First-principles data

formula, system, method, remark, result
"clean, unfunctionalized surface of amorphous HfO2", "reaction [C4H9S]* + Hf(NMe2)4 → NMe2* + [C4H9S]Hf(NMe2)3 (Hf(NMe2)4 = tetrakis(dimethylamido)hafnium) at a full inhibitor layer of butanethiol (bound by BuSH → C4H9S* + H*; 0.8 per nm²), A = 1.19 nm² per cell", HSE06-D3(BJ)//r²SCAN+rVV10, not checked against measurements; one patch of a glass that a learned potential made, reaction energy (from the separated reactants to the separated products) 0.30 eV
"TiN (100), bare", "reaction C4H12NSi* → CH3* + C3H9NSi* at a full inhibitor layer of bis(dimethylamino)dimethylsilane (bound by SiMe2(NMe2)2 → SiC4H12N* + C2H6N*; 1.1 per nm²), A = 1.78 nm² per cell", transition-state theory on optB88-vdW//r²SCAN+rVV10, "r2SCAN+rVV10 missed its lab check on layers' densities and losses; faster ways of decomposing weren't searched; the product can fall back, so it assumes a further step that takes 1 s; the products may lie far above their lowest places; with estimated vibrations", "log10 of the net rate per site in s⁻¹, ignoring competing reactions (150 °C) -16.9; log10 of the net rate per site in s⁻¹, ignoring competing reactions (250 °C) -13.8; log10 of the net rate per site in s⁻¹, ignoring competing reactions (350 °C) -11.6; log10 of the net rate per site in s⁻¹, ignoring competing reactions (450 °C) -10.1"
bare Cu(110) slab, "reaction RuO4 → RuO3* + O*, A = 1.08 nm² per cell", rev-vdW-DF2//r²SCAN+rVV10, r2SCAN+rVV10 missed its lab check on barriers, activation barrier (from the adsorbed state) 0.37 eV; transition-state energy (relative to the separated reactants) -2.98 eV
a-SiO2 slab with 4.1 surface OH per nm², "Si(NCO)4 adsorbed on a full inhibitor layer of (dimethylamino)trimethylsilane (bound by SiMe3(NMe2) + H* → SiC3H9* + C2H7N; 2.8 per nm²), lateral cell area 1.45 nm², under 10 Pa of gas", transition-state theory on r²SCAN+rVV10, not checked against measurements; one patch of a glass that a learned potential made; the slab has a lower form; with estimated vibrations, "log10 of the equilibrium fractional coverage by the intact molecule, ignoring reactions (250 °C) -7.0"